α-Al<sub>2</sub>O<sub>3</sub> [R-3c], nitrogen-zinc pair (N<sub>O</sub>–Zn<sub>Al</sub>), charge -1, spin 1/2, about C1 symmetry, nucleus: Al with 5 O at 1.87 to 1.98 Å and 1 N at 1.88 Å, 1.88 Å from the atom with the most spin / hybrid DFT (HSE06) (remark: the isotropic part lacks core polarization) / principal ²⁷Al hyperfine coupling of smallest magnitude: -24.6 MHz / intermediate-magnitude principal value of the ²⁷Al hyperfine tensor: -28.3 MHz / largest-magnitude principal component of A(²⁷Al): -28.8 MHz
wurtzite AlN [P6<sub>3</sub>mc], beryllium-carbon pair (Be<sub>Al</sub>–C<sub>N</sub>), charge -1, spin 1/2, about C3v symmetry, nucleus: Al with 3 N at 1.89 to 1.93 Å and 1 C at 1.90 Å, 1.9 Å from the atom with the most spin, mean of 3 alike / hybrid DFT (HSE06) (remark: the isotropic part lacks core polarization) / principal ²⁷Al hyperfine coupling of smallest magnitude: -20.6 MHz / intermediate-magnitude principal value of the ²⁷Al hyperfine tensor: -27.2 MHz / largest-magnitude principal component of A(²⁷Al): -27.9 MHz